Calculated properties

| Formula | Symmetry | System | Method | Remark | Result |
|---|---|---|---|---|---|
| am-InGaZnO4 | - | In atom (neighbours O at 2.08, 2.10, 2.13, 2.14 and 2.25 Å; nearest metal In at 3.24 Å; 2.37 Å from the defect) at an O vacancy (charge +1; the missing O was bonded to 1 In, 2 Ga and 1 Zn; nearest metals Ga at 2.0 Å, In at 2.4 Å, Ga at 2.5 Å, Ga at 2.8 Å and Zn at 2.9 Å) | HSE06 on r²SCAN geometries | a learned potential made the glass; it may ionize in a larger cell; this form is never the stable one in HSE06 | s-like net spin within the atom's PAW radius 0.004 electrons; atomic p spin population (PAW sphere) 0.005 electrons; nd↑ − nd↓ in the atom's PAW sphere 0.004 electrons |
| pristine Ru(0001) | - | isopropoxodimethylaluminium adsorbed on a full inhibitor layer of (dimethylamino)trimethylsilane (bound by SiMe3(NMe2) → SiC5H14N* + ½ H2; 1.9 per nm²), 1.57 nm² cell | optB88-vdW//r²SCAN+rVV10 | not checked against measurements; the inhibitors move aside, over an unknown barrier | ΔE_ads for the molecularly adsorbed state (negative = stable) -1.13 eV |
| reaction Mo(C6H6)* + O* → Mo* + cyclo[CH(O)CHCHCHCHCH]* on Mo(110) | - | - | harmonic transition-state theory on optB88-vdW//rev-vdW-DF2 | the same calculation in rev-vdW-DF2 missed its lab check on barriers; only an estimate, as no saddle converged | common logarithm of the rate constant of the forward reaction in s⁻¹ per site, at 200 °C and unit coverages -8.3; common logarithm of the rate constant of the forward reaction in s⁻¹ per site, at 300 °C and unit coverages -4.7; common logarithm of the rate constant of the forward reaction in s⁻¹ per site, at 400 °C and unit coverages -2.1; log10 of the reverse reaction rate per site in s⁻¹ at unit coverages and 300 °C 12.3 |
| TiN(111), with a full layer of F in the places of the next N | - | reaction F* + H2 → H* + HF, 0.93 nm² cell | optB88-vdW//r²SCAN+rVV10 | r2SCAN+rVV10 missed its lab check on barriers | reaction barrier from the adsorbed state 1.95 eV; transition-state energy referenced to the reactants at infinite separation 1.88 eV |
| a-SiO2 surface, OH coverage 4.1 nm⁻² | - | reaction O-H* + O-Hf(OMe)3* → (O)2Hf(OMe)2* + MeOH (later ligand exchange; following O-H* + Hf(OMe)4 → O-Hf(OMe)3* + MeOH; the grafted Hf is bonded to one O and two OH of the surface), 1.45 nm² cell | rev-vdW-DF2//r²SCAN+rVV10 | not checked against measurements; one patch of a glass that a learned potential made | reaction energy to the separated products 0.53 eV; energy of reaction to the adsorbed products (desorption not included) -0.09 eV; product desorption energy 0.62 eV |
| vapor-phase ligand exchange between WO2Cl2 and SiH3N(CH3)2 giving WO2(N(CH3)2)Cl and SiH3Cl | - | - | r²SCAN-D4//ωB97X-D3(BJ) | not checked against measurements | ΔH_rxn at 298 K -32.2 kJ mol⁻¹ |
| SiC | P63mc | interstitial Si at the C core of the basal 30° Shockley partial, 4H polytype, Burgers vector 1/3⟨1-100⟩, line along ⟨11-20⟩, glide plane (0001), core structure: glide set, with its core atoms paired along the line, one defect per 12.3 Å of line | HSE06 on r²SCAN geometries | not checked against measurements | most stable charge state at the dislocation core with the Fermi level at mid-gap 0.00 e; thermodynamically stable defect charge state in bulk, midgap Fermi level 2 e; ε(+2/+1) − E_VBM,bulk at the core 1.37 eV; ε(+1/0) − E_VBM,bulk at the core 1.50 eV; charge transition level ε(+3/+2) in the bulk, relative to the VBM 0.87 eV; charge transition level ε(+2/0) in the bulk, relative to the VBM 2.17 eV |
| neutral Al atom interacting with a neutral Sn atom in vacuum | - | lowest electronic state found, relative to the separate atoms | scalar-relativistic LDA | not checked against measurements | pair potential V(r) at r = 0.6 Å 707.4 eV; pair potential V(r) at r = 0.7 Å 438.5 eV; pair potential V(r) at r = 0.8 Å 272.9 eV; pair potential V(r) at r = 0.9 Å 168.2 eV; pair potential V(r) at r = 1 Å 105.6 eV; pair potential V(r) at r = 1.1 Å 67.83 eV |